Computed values

At the CCSD(T)//ωB97X-D3(BJ) level, the gas-phase dissociative electron attachment e⁻ + AlMe(NH3) → Al(NH3) + CH3⁻ (remark: not checked against measurements; a structure keeps a stray imaginary mode) shows a thermochemical threshold E$_{th}$(0 K) of 2.91 eV.

According to r2SCAN-D4//ωB97X-D3(BJ), the gas-phase ion-pair formation e⁻ + ZnEt(OtBu) → ZnEt⁻ + OtBu⁺ (rearranged) + e⁻ (remark: not checked against measurements) has a thermochemical threshold E$_{th}$(0 K) of 8.87 eV.

According to ωB97M-V//ωB97X-D3(BJ), the gas-phase dissociative ionization e⁻ + Sn(OtBu)3 → Sn(OtBu)2⁺ + OtBu + 2 e⁻ (remark: not checked against measurements) has a thermochemical threshold E$_{th}$(0 K) of 9.90 eV.

At the r2SCAN-D4//ωB97X-D3(BJ) level, dissociative ionization of gaseous SrF by electron impact to give Sr + F⁺ + 2 e⁻ (remark: not checked against measurements) shows a thermochemical threshold E$_{th}$(0 K) of 23.39 eV.

According to PBE0-D3(BJ)//ωB97X-D3(BJ), the gas-phase DEA pathway of Rh(O$_{2}$CH)$_{2}$ with Rh(O$_{2}$CH)⁻ as the ionic fragment and O$_{2}$CH as the neutral fragment (remark: not checked against measurements; a ground state's spin is unsure) has a thermochemical threshold E$_{th}$(0 K) of 2.75 eV.

At the B2GP-PLYP-D3(BJ)//ωB97X-D3(BJ) level, gas-phase Rh(PH$_{3}$)⁺ production via e⁻ + Rh(CO)(PH$_{3}$) → Rh(PH$_{3}$)⁺ + CO + 2e⁻ (remark: not checked against measurements) shows a thermochemical threshold E$_{th}$(0 K) of 8.83 eV.

At the PBE0-D3(BJ)//ωB97X-D3(BJ) level, the gas-phase dissociative electron attachment e⁻ + SiCl(OMe)3 → SiCl(OMe)2⁻ + OCH3 (remark: not checked against measurements) shows a thermochemical threshold E$_{th}$(0 K) of 3.02 eV.

At the ωB97M-V//ωB97X-D3(BJ) level, the gas-phase dissociative electron attachment e⁻ + MoPhF5 → MoF5 + Ph⁻ (remark: not checked against measurements) shows a thermochemical threshold E$_{th}$(0 K) of 0.20 eV.

According to PBE0-D3(BJ)//ωB97X-D3(BJ), the gas-phase dissociative electron attachment e⁻ + Ru(allyl)I(CO)3 → RuI(CO)3⁻ + allyl (remark: not checked against measurements) has a thermochemical threshold E$_{th}$(0 K) of -0.39 eV.

At the PBE0-D3(BJ)//ωB97X-D3(BJ) level, dissociative electron capture by gaseous RuCl2Br to give RuCl2 + Br⁻ (remark: not checked against measurements) shows a thermochemical threshold E$_{th}$(0 K) of -1.27 eV.

According to B2GP-PLYP-D3(BJ)//ωB97X-D3(BJ), the electron-induced heterolysis IrH(PF$_{3}$)$_{2}$ → IrH(PF$_{3}$)⁺ + PF$_{3}$⁻ in the gas phase (remark: not checked against measurements) has a thermochemical threshold E$_{th}$(0 K) of 10.50 eV.

According to r2SCAN-D4//ωB97X-D3(BJ), the gas-phase dissociative electron attachment e⁻ + SiPhF2 → SiF2 + Ph⁻ (remark: not checked against measurements) has a thermochemical threshold E$_{th}$(0 K) of 1.46 eV.